DFT results

Cs<sub>2</sub>Na(CO<sub>3</sub>)F (space group No. 5) / diffusion Monte Carlo on cohesion (with LDA's fixed nodes) / cohesive energy by diffusion Monte Carlo 4.48 eV per atom